{"formula": "monoclinic HfO2", "sg": "P21/c", "case": "Pd on Hf's site, net spin 0 μB at charge 0 and 1 μB at charge -1", "xc": "DD-r2SCAN", "remark": "the host also self-traps holes; such barriers missed their lab check, and real ones can be far lower", "classical hole-capture energy barrier from the crossing of the configuration-coordinate curves, initial charge -1 [eV]": 0.50, "Marcus barrier for valence-band hole capture by the -1 charge state [eV]": 0.37}
{"formula": "beta-silicon nitride", "sg": "#176", "case": "H_i-P_Si complex, net spin 0 μB at charge +2 and 1 μB at charge +1, in a metastable form at charge +1", "xc": "HSE06", "remark": "one charge is never the lowest (negative U); the pair isn't bound at some charges; such barriers missed their lab check, and real ones can be far lower", "classical hole-capture energy barrier from the crossing of the configuration-coordinate curves, initial charge +1 [eV]": 0.76}